Calculated properties

DFT-PBEsol predicts that monoclinic Au$_7$Co$_3$ (C2/m) has an average volume per atom of 15.3 Å^3/atom.

MACE-MPA-0 (machine-learned potential) predicts that tetragonal Fe$_2$Sc$_4$O (I4/mmm) (remark: without LO-TO splitting) has a highest phonon wavenumber at q = 0 (without LO–TO splitting) of 428 cm^-1.

In the lab, unstrained MgSiO3 (enstatite, Pbca) shows a band gap of 8.8 eV (300 K, normal-incidence specular reflectance). DSH gives orthoenstatite MgSiO$_3$ (shear strain of +3% between the [010] and [001] directions) a calculated minimum vertical band gap of 8.795 eV.

DFT (r2SCAN) predicts that YPdAu4 (F-43m) has a cell length a of 7.708 Å, a volumetric mass density of 14.26 g cm⁻³ and a mean nearest-neighbor separation of 2.875 Å.

HISS predicts that hexagonal CuNiPdY$_3$Si$_3$ (P-6) (under biaxial strain of +1.2% in the (0001) plane) has a D(E) averaged from about 0.2 eV below to about 0.2 eV above E$_F$ of 0.210 states/eV per atom, a strain energy per atom of 2.657 meV/atom and an average in-plane stress (tensile positive) of 2.042 GPa.

DFT (r2SCAN) gives monoclinic Ga$_{10}$Cu$_3$FeBa$_2$ (Cm) (external pressure of 7.5 GPa) a cell length a of 10.55 Å, a lattice parameter b of 6.935 Å, a unit-cell parameter c of 8.027 Å, a volumetric mass density of 7.436 g cm⁻³, a mean nearest-neighbor separation of 2.467 Å and a shortest Cu–neighbor distance in the first coordination shell of 2.307 Å.

DFT-PBEsol gives K2LiCrH6 (P-3m1) a volumetric mass density of 1.738 g cm⁻³, a mean nearest-neighbor separation of 1.976 Å, a cell length a of 5.657 Å, a unit-cell parameter c of 4.935 Å and a ⟨d⟩ from the K site to its 18 NNs of 3.151 Å.

DFT-PBEsol predicts that hexagonal PdCo$_4$Fe (P6/mmm) has an E$_f$ of 0.08 eV per atom.